Calculated properties

## hydrogenated amorphous silicon nitride (SiN:H) with 20% H (modelled as Si44N62H26), one NH3 molecule, at one cell's lowest site, centred 2.23 Å from the nearest atom of the undisturbed glass, closest contact N to H 2.13 Å, at rest
r2SCAN+rVV10 results
remark: the glass is a bond-switching model; for the intact gas, which may also react with the glass
net Bader charge on the molecule: 0.02 e
r_max (longest bond in the molecule): 1.027 angstrom
displacement of the most displaced atom of the amorphous host: 0.15 angstrom
deformation energy of the glass: 0.05 eV

## a-HfO2 (6.7 OH/nm²), reaction O-H* + GeH4 → O-GeH3* + H2, slab cell with a surface area of 1.19 nm²
rev-vdW-DF2//r2SCAN+rVV10 results
remark: r2SCAN+rVV10 missed its lab check on barriers; one patch of a glass that a learned potential made
barrier height measured from the adsorbed state: 1.51 eV
energy of the transition state with respect to the separated reactants: 1.19 eV

## diamond cubic elemental silicon in Fd-3m, #227, Mo interstitial defect, total spin moment of 1 μB in the +1 charge state and 0 μB in the 0 charge state
HISS results
remark: such values missed their lab check
Franck–Condon shift d_FC in charge state +1, from the geometry of charge state 0: 0.10 eV
Huang–Rhys factor for lattice relaxation after the charge-state change 0 → +1, evaluated in charge state +1: 3.7
effective vibrational energy ħΩ of the charge +1 state along the +1/0 configuration coordinate: 26 meV
Franck–Condon shift d_FC in charge state 0, from the geometry of charge state +1: 0.09 eV
Huang–Rhys factor for lattice relaxation after the charge-state change +1 → 0, evaluated in charge state 0: 3.4
effective vibrational energy ħΩ of the charge 0 state along the +1/0 configuration coordinate: 28 meV

## clean NiAl(110) with adsorbed NbCl5, 1.08 intact molecules per nm²
rev-vdW-DF2 results
length of the shortest adsorbate-to-surface Nb-Ni bond: 2.45 angstrom

## Si dangling bond (backed by two N and one O) with added Br near the interface of SiO2 on Si3N4, z = 0.7 Å into amorphous Si3N4, with z = 0 at interface 2
hybrid DFT (HSE06) results
remark: one site in one model; the site was built around H, so may be tight; a lower structure may be missing; not checked against measurements
DFT reaction energy of passivation against Br2 molecules, E_F at mid-gap in amorphous Si3N4 (negative values exothermic): -2.03 eV
passivation reaction energy with HBr as source and 1/2 H2 as by-product, E_F at mid-gap of amorphous Si3N4 (negative if exothermic): -1.48 eV

## 4H-carborundum, Al-for-Si substitution, substitutional site 2b, coordination number 4 with C ligands, mean bond length at the site 1.89 Å
r2SCAN with HSE06 band edges + a polaron self-interaction correction results
remark: may be too deep; the host's gap may be too narrow; this method missed its lab check
(0/−) thermodynamic transition level above the valence band edge: 0.24 eV
(0/−) thermodynamic transition level below the conduction band edge: 2.90 eV
experiment: SiC (4H, P63mc): defect level above the valence band = 197.9 meV (for Al, acceptor, hexagonal Si site, relies on gap of 3287 meV), defect level above the valence band = 190 meV (for Al, acceptor, shallower of two levels, thermal admittance spectroscopy)

## substrate-free Hf0.5Zr0.5O2 film 6 cation layers thick, cut parallel to the (001) plane of the monoclinic P21/c crystal, Hf planes alternating with Zr planes, H2O coverage: 4 per 27 Å² cell on each face
r2SCAN+rVV10 results
remark: not checked against measurements; some molecules are loosely bound and turn easily; sensitive to the arrangement of H
average metal–oxygen bond distance for O bonded to 3 cations on the side with the lower vacuum level: 2.09 angstrom
average Bader charge Q_B of oxygen with 3 neighbouring cations at the face where the vacuum level is lower: -1.30 e
⟨d(OH–cation)⟩ for OH bound to 1 cation (lower-vacuum-level surface): 2.21 angstrom
average net Bader charge of OH with 1 cation neighbor at the lower-vacuum-level surface: -0.71 e
average bond length of OH bonded to 2 cations on the surface with the lower vacuum level: 2.13 angstrom
average Bader charge of OH bonded to 2 cations on the surface with the lower vacuum level: -0.68 e

## CoSi2 (cobalt disilicide) in Fm-3m, #225, Ga interstitial defect
DFT (r2SCAN) results
remark: not checked against measurements
formation energy relative to the most stable Ga site in the extreme Co-rich limit, where a native defect has zero formation energy: 2.09 eV
formation energy relative to the most stable Ga site in the extreme Si-rich limit, where a native defect has zero formation energy: 2.00 eV
ΔE_f relative to the most stable Ga site (midpoint chemical potentials): 1.86 eV

## dissociation of an isolated ReO(OH) molecule into Re(OH) and O⁻ upon capture of a free electron
PBE0-D3(BJ)//ωB97X-D3(BJ) results
remark: not checked against measurements
thermochemical threshold E_th(0 K): 5.28 eV

## clean RuAl(110) slab, C atom (in C5H5Mg; bonded to H, 2 C and Mg; one of 5 alike) of reacted MgCp2 (split into C5H5Mg (on Al and Ru) and C5H5 (on Ru)), adsorption density 1.00 nm⁻²
PBEsol ΔSCF on r2SCAN+rVV10 geometries results
remark: its lab check passed, but had no case like this; other products may be lower; a charge-transfer final state, so the main line may lie higher
C 1s binding energy (referenced to the Fermi level, calibrated to one measured line): 284.31 eV

## the gas-phase ligand exchange ZrF4 + AlI3 → ZrF3I + AlFI2
r2SCAN-D4//ωB97X-D3(BJ) results
remark: not checked against measurements
ΔH_r(T = 298 K): 3.0 kJ mol⁻¹

## reaction Ru(EtCp)2* → Ru(cyclo[C(CHCH3)CHCHCHCH])(EtCp)* + H* on Ru(0001) precovered with 5.0 H per nm², lateral cell area: 1.59 nm²
optB88-vdW//rev-vdW-DF2 results
remark: the same calculation in rev-vdW-DF2 missed its lab check on clean surfaces' barriers; the search may have missed a lower arrangement of the layer
activation energy (E_a) relative to the adsorbed reactant state: 0.61 eV
E_TS(covered) − E_TS(clean), both relative to the gas phase: 0.09 eV

## single Ru adatom on Pt-substituted Co(0001) (Pt in 1/4 of the top layer)
transition-state theory on RPBE results
remark: not checked against measurements; the added element's arrangement is assumed
hopping rate per path in the easiest direction at 25 °C: 85 s⁻¹
hopping rate per path in the easiest direction at 100 °C: 10000 s⁻¹
hopping rate per path in the easiest direction at 250 °C: 2.4e+06 s⁻¹
hopping rate per path in the easiest direction at 400 °C: 4.8e+07 s⁻¹

## heavily doped InGaZnO4 (R3m) in which 3.1×10²¹ strontium atoms per cm³ replace 25% of the zinc atoms, host crystal with unmixed Ga and Zn layers at its undoped r2SCAN lattice constants, regularly spaced neutral dopants, without spin-orbit effects
HSE06 on r2SCAN geometries results
remark: this method missed its lab check; other states lie between the host-like edges
theoretical bandgap shift upon doping, measured between the host-like band edges: 0.392 eV

## amorphous mixed oxide of indium, gallium and zinc in the atomic proportions 2:1:1, O atom (bonded to 3 In and 1 Ga at 1.82 to 2.35 Å), non-defective cell, melt-quench realization 4
HSE06 on r2SCAN geometries results
remark: such values missed their lab check; a learned potential made the glass
¹⁷O NMR quadrupolar coupling parameter C_Q: -3.53 MHz

## NiAs-type rhodium monotelluride, at the r2SCAN equilibrium geometry
PBEsol + Boltzmann transport with a constant relaxation time results
remark: the same calculation in r2SCAN missed its lab check on Hall coefficients for a constant mean free path; the mean Hall coefficient's sign depends on the scattering that is assumed
ordinary Hall coefficient R_0 at 295 K in a weak field parallel to a (negative for electron-like carriers): 0.651 ×10⁻¹⁰ m³/C
low-field ordinary Hall coefficient R_H at 295 K for B ∥ c: -1.09 ×10⁻¹⁰ m³/C
orientationally averaged weak-field ordinary Hall coefficient at 295 K: 0.072 ×10⁻¹⁰ m³/C

## TaHBr4_ads → TaBr4_ads + H_ads on aluminum-terminated Al3Ta(110)
harmonic transition-state theory on rev-vdW-DF2 results
remark: this method missed its lab check on barriers
log10 k_fwd (s⁻¹) at 200 °C: 7.7
log10 k_fwd (s⁻¹) at 300 °C: 8.6
log10 k_fwd (s⁻¹) at 400 °C: 9.2
log10 of the reverse reaction rate per site in s⁻¹ at unit coverages and 300 °C: 8.4

## wurtzite AlN with Mg on 16.7% of the cation sites and Si on 16.7% of the cation sites, (0001) film at 0% biaxial strain, one quasi-random Al32Mg8Si8N48 cell
r2SCAN+rVV10 results
ECN(Al): 3.9
mean bond length around Al: 1.884 angstrom
ECN(Mg): 3.9
mean bond length around Mg: 2.029 angstrom
ECN(Si): 3.9
mean bond length around Si: 1.769 angstrom

## amorphous SiO2 with a free OH surface concentration of 1.4 × 10¹⁴ cm⁻², one impact of a neutral 25 eV Ar atom, incident along the normal, aimed at a point 0.1 Å from the middle of the widest gap between the top atoms, on a line that passes 0.78 Å from O 3.4 Å below the top and 1.48 Å from Si 3.7 Å below the top, slab at 0 K, depths below the host's highest atom, negative above it
r2SCAN molecular dynamics results
remark: one trajectory, not a mean; a learned potential made the glass
projectile nearest-neighbour distance after 34.4 fs: 1.91 angstrom
projectile nearest-neighbour distance after 47.3 fs: 2.13 angstrom
projectile nearest-neighbour distance after 137.3 fs: 2.57 angstrom
projectile nearest-neighbour distance after 183.8 fs: 2.68 angstrom
projectile nearest-neighbour distance after 213.8 fs: 2.18 angstrom
projectile nearest-neighbour distance after 258.8 fs: 3.27 angstrom

## MgO in Fm-3m, in shear on (111) along [-1-12], other stresses relaxed
DFT (PBEsol) results
remark: past the first instability in r2SCAN
Cauchy shear stress τ under 17.5% shear deformation: 14.2 GPa
Cauchy shear stress τ under 21% shear deformation: 15.3 GPa
Cauchy shear stress τ under 24.5% shear deformation: 15.9 GPa
Cauchy shear stress τ under 28% shear deformation: 16.0 GPa
Cauchy shear stress τ under 31.5% shear deformation: 15.7 GPa
Cauchy shear stress τ under 35% shear deformation: 15.1 GPa

## AlCl_ads on iridium (111)
detailed balance with unit sticking on r2SCAN+rVV10//rev-vdW-DF2 results
remark: the same calculation in rev-vdW-DF2 missed its lab check on binding energies
log10 of the desorption rate constant in s⁻¹ at 200 °C: -27.9
log10 of the desorption rate constant in s⁻¹ at 300 °C: -20.3
log10 of the desorption rate constant in s⁻¹ at 400 °C: -15.0

## H2O adsorbed on bare tetragonal W2N(001), of the β-Mo2N type, coverage 0.68 per nm², intact
vdW-DF2 results
remark: the same calculation in r2SCAN+rVV10 missed its lab check; the surface is metastable, as it has a lower form
adsorption energy (negative if bound): -0.79 eV

## a-Al2O3 (7.2 OH/nm²), reaction O-H* + MoCl5 → O-MoCl4* + HCl at a full inhibitor layer of benzenethiol (bound by PhSH + OH* → C6H5S* + H2O; 2.7 per nm²), 1.11 nm² supercell, gas pressure 10 Pa
transition-state theory on rev-vdW-DF2//r2SCAN+rVV10 results
remark: not checked against measurements; from a constrained structure, not a true saddle; one patch of a glass that a learned potential made; the separated products may be too high; the slab has a lower form; with estimated vibrations
log10 of net reaction events per site per second at 250 °C, disregarding competing reactions: -5.3
log10 of net reaction events per site per second at 400 °C, disregarding competing reactions: -4.7
log10 of net reaction events per site per second at 550 °C, disregarding competing reactions: -4.2

## Ta-doped 2H-MoS2 (P63/mmc, 12.5% of Mo sites substituted, 2.3×10²¹ cm⁻³), non-SOC calculation, bulk layered phase, ordered array of charge-neutral dopants, undoped lattice constants from r2SCAN+rVV10
HSE06 on r2SCAN+rVV10 geometries results
remark: this method missed its lab check
optical m* (undoped host, RBA, same hole density p): 0.880 m₀
unscreened plasmon energy of the undoped host at matched hole density in the rigid-band approximation (RBA): 1.90 eV

## Al + Ar system (two neutral atoms in free space), state: lowest found, energy reference: free atoms
scalar-relativistic LDA results
remark: not checked against measurements
pair potential V(r) at r = 2.6 Å: 0.054 eV
pair potential V(r) at r = 2.8 Å: -0.045 eV
pair potential V(r) at r = 3 Å: -0.083 eV
pair potential V(r) at r = 3.25 Å: -0.089 eV

## CH3N(CH2)CCHN(CH2)CH2 adsorption on Ni-terminated δ-Ni2Si(100), axes ordered b < a < c
rev-vdW-DF2 results
remark: this method missed its lab check
ΔE_f (vs. CH4(g), NH3(g), H2(g)): 6.87 eV

## gaseous Cu(SiH3)(dmap), dmap: 1-dimethylamino-2-propoxide
ωB97X-D3(BJ) results
dipole moment: 4.93 D

## gas-phase dissociative electron attachment e⁻ + Si(OMe)3(StBu) → Si(OMe)3 + StBu⁻
r2SCAN-D4//ωB97X-D3(BJ) results
remark: not checked against measurements
thermochemical threshold E_th(0 K): 1.89 eV

## aqueous [Hf(C2O4)(OH)4]²⁻, octahedral, singlet, ligand bound by 2 carboxyl O; ligand, in any protonation state: oxalate
B3LYP-D4/C-PCM with 12 explicit outer waters results
average bond distance between Hf and the carboxyl O of the ligand: 2.239 angstrom
average hafnium–hydroxide bond distance: 2.068 angstrom
number of solute–H···OH₂ hydrogen bonds to the outer waters: 4
no. of H-bonds accepted from outer H₂O: 11

## ScAl in Pm-3m, #221, interstitial Cl diffusion, Cl2 pressure of 1 bar, dilute limit assumed, compound phases excluded
PBEsol + harmonic transition-state theory on rescaled r2SCAN geometries and vibrations results
remark: not checked against measurements
base-10 logarithm of the permeability in atoms per meter per second at 100 °C: -10.3
base-10 logarithm of the permeability in atoms per meter per second at 400 °C: 2.3
base-10 logarithm of the permeability in atoms per meter per second at 800 °C: 8.2

## adsorbate-free Y2O3(111) (bixbyite), reaction Y* + BBr3(g) → [1 B in Y's place]* + YBr3(g) at a top Y atom (originally bonded to 5 O), A = 1.94 nm² per surface cell
HSE06-D3(BJ)//r2SCAN+rVV10 results
remark: not checked against measurements
conversion-step reaction energy (negative = exothermic): 0.47 eV

## one Pb atom on free-standing monolayer 1H-WSe2 with one W vacancy
RPBE on r2SCAN+rVV10 geometries results
remark: not checked against measurements; assumes that the spin changes freely; leaving the opening costs more
penetration barrier through the sheet from the most stable site: 1.27 eV